Relaxed structures from a DFT study of these cases:
- cleavage on the (10-10) plane of CdSe (P63mc); wurtzite structure
- the (10-10) surface of CdSe (P63mc); wurtzite structure, cut between atomic planes 2.50 Å apart, with Cd and Se outermost on both sides

They can include metastable forms, forms that only their symmetry keeps from distorting, and reference structures, such as a clean host or a free molecule. Many lattices were held, and may come from another functional. Learned potentials proposed many of the starting structures, and made any amorphous part.

A slab (10 Cd and 10 Se atoms), relaxed in r2SCAN with the first 4 atoms held:
20
Lattice="4.3372 0 0 0 7.0749 0 0 0 28.8" pbc="T T F"
Se 0 4.412 13.762
Cd 0 7.071 13.762
Se 2.169 0.874 15.014
Cd 2.169 3.533 15.014
Se 0.019 4.25 6.039
Cd 0.015 6.633 6.881
Cd 2.188 3.6 7.378
Se 2.183 0.873 7.527
Se 2.188 4.417 9.955
Cd 2.186 0.003 10.058
Cd 0.019 3.578 11.237
Se 0.018 0.905 11.275
Cd 2.157 0.017 17.533
Se 2.15 4.42 17.507
Cd 4.318 3.504 18.715
Se 4.326 0.843 18.823
Se 4.304 4.352 21.253
Cd 4.309 0.004 21.394
Cd 2.135 3.034 21.889
Se 2.14 0.652 22.735

The crystal (CdSe), relaxed in PBEsol with the lattice free:
{"group": "P6_3mc", "cell": {"a": 4.302, "c": 7.023}, "sites": [["Cd", "2b", "1/3", "2/3", 0.0007], ["Se", "2b", "1/3", "2/3", 0.3763]]}
